Sr₂MnMoO₆ (I4/m) / r²SCAN+U / avg. Bader vol. (Sr) 16.1 Å^3 / avg. Bader vol. (Mn) 9.1 Å^3 / avg. Bader vol. (Mo) 8.2 Å^3 / avg. Bader vol. (O) 13.1 Å^3
EuHfRh₂ (P4/mmm) / r²SCAN / avg. Bader vol. (Eu) 18.6 Å^3 / avg. Bader vol. (Hf) 12.9 Å^3 / avg. Bader vol. (Rh) 22.8 Å^3
Hf₂Co₃Si (P6₃/mmc) / r²SCAN / avg. Bader vol. (Hf) 13.0 Å^3 / avg. Bader vol. (Co) 13.5 Å^3 / avg. Bader vol. (Si) 13.8 Å^3
Pd₃CuGa₄ (R3) / r²SCAN / avg. Bader vol. (Pd) 17.1 Å^3 / avg. Bader vol. (Cu) 13.0 Å^3 / avg. Bader vol. (Ga) 12.9 Å^3
Fe₃Sb(PO₄)₄ (Pm) / r²SCAN+U / avg. Bader vol. (Fe) 8.8 Å^3 / avg. Bader vol. (Sb) 12.6 Å^3 / avg. Bader vol. (P) 2.8 Å^3 / avg. Bader vol. (O) 15.0 Å^3
V₂MnFeIr₂Al₂ (P-4m2) / r²SCAN / avg. Bader vol. (V) 9.1 Å^3 / avg. Bader vol. (Mn) 13.1 Å^3 / avg. Bader vol. (Fe) 13.2 Å^3 / avg. Bader vol. (Ir) 24.2 Å^3 / avg. Bader vol. (Al) 4.9 Å^3
Sc4As2TeSe (P2/m) / r²SCAN / avg. Bader vol. (Sc) 11.5 Å^3 / avg. Bader vol. (As) 30.6 Å^3 / avg. Bader vol. (Te) 35.7 Å^3 / avg. Bader vol. (Se) 31.2 Å^3
SrMg₂Al₉ (R-3m) / r²SCAN / avg. Bader vol. (Sr) 18.6 Å^3 / avg. Bader vol. (Mg) 7.6 Å^3 / avg. Bader vol. (Al) 22.2 Å^3
LaCuAuIn (F-43m) / r²SCAN / avg. Bader vol. (La) 20.7 Å^3 / avg. Bader vol. (Cu) 18.7 Å^3 / avg. Bader vol. (Au) 25.7 Å^3 / avg. Bader vol. (In) 22.3 Å^3
Ac₅U₂S₁₂ (C2/m) / r²SCAN+rVV10 / avg. Bader vol. (Ac) 25.4 Å^3 / avg. Bader vol. (U) 18.5 Å^3 / avg. Bader vol. (S) 33.1 Å^3
CaIn₂Sb₂ (P6₃/mmc) / r²SCAN+rVV10 / avg. Bader vol. (Ca) 15.4 Å^3 / avg. Bader vol. (In) 29.1 Å^3 / avg. Bader vol. (Sb) 42.5 Å^3
Sr2Rh4Sn3Ge (P-4m2) / r²SCAN / avg. Bader vol. (Sr) 18.5 Å^3 / avg. Bader vol. (Rh) 23.0 Å^3 / avg. Bader vol. (Sn) 21.8 Å^3 / avg. Bader vol. (Ge) 19.4 Å^3
SrLa₂Pd (Cmcm) / r²SCAN / avg. Bader vol. (Sr) 25.5 Å^3 / avg. Bader vol. (La) 39.0 Å^3 / avg. Bader vol. (Pd) 36.9 Å^3
BaAu₂Al₄ (Pnma) / r²SCAN / avg. Bader vol. (Ba) 26.6 Å^3 / avg. Bader vol. (Au) 35.7 Å^3 / avg. Bader vol. (Al) 12.1 Å^3
AgMn(PO₄)₂ (P-1) / r²SCAN+U / avg. Bader vol. (Ag) 23.1 Å^3 / avg. Bader vol. (Mn) 6.5 Å^3 / avg. Bader vol. (P) 2.8 Å^3 / avg. Bader vol. (O) 14.4 Å^3
Ba₆Ga₅O (R-3c) / r²SCAN / avg. Bader vol. (Ba) 31.3 Å^3 / avg. Bader vol. (Ga) 33.7 Å^3 / avg. Bader vol. (O) 17.0 Å^3
Ce6RuBr10 (P-1) / r²SCAN+U / avg. Bader vol. (Ce) 23.5 Å^3 / avg. Bader vol. (Ru) 34.6 Å^3 / avg. Bader vol. (Br) 41.8 Å^3
CsSi (cesium monosilicide) (I4₁/acd) / r²SCAN / avg. Bader vol. (Cs) 40.0 Å^3 / avg. Bader vol. (Si) 35.6 Å^3
ZrCoIn (Pmma) / r²SCAN / avg. Bader vol. (Zr) 15.2 Å^3 / avg. Bader vol. (Co) 16.9 Å^3 / avg. Bader vol. (In) 21.6 Å^3
LuFe₂ (P6₃/mmc) / r²SCAN / avg. Bader vol. (Lu) 14.7 Å^3 / avg. Bader vol. (Fe) 16.3 Å^3
Mg₂AgGa₂ (C2/m) / r²SCAN / avg. Bader vol. (Mg) 7.1 Å^3 / avg. Bader vol. (Ag) 25.6 Å^3 / avg. Bader vol. (Ga) 27.2 Å^3
Ba₄PoSe₃ (Pmmm) / r²SCAN+rVV10 / avg. Bader vol. (Ba) 29.1 Å^3 / avg. Bader vol. (Po) 55.0 Å^3 / avg. Bader vol. (Se) 45.4 Å^3
Sr₂ZnIn₄Ga₃ (P-4m2) / r²SCAN / avg. Bader vol. (Sr) 21.0 Å^3 / avg. Bader vol. (Zn) 21.1 Å^3 / avg. Bader vol. (In) 27.4 Å^3 / avg. Bader vol. (Ga) 24.5 Å^3
KTlSiSe3 (C2/m) / r²SCAN+rVV10 / avg. Bader vol. (K) 22.6 Å^3 / avg. Bader vol. (Tl) 31.7 Å^3 / avg. Bader vol. (Si) 8.4 Å^3 / avg. Bader vol. (Se) 38.0 Å^3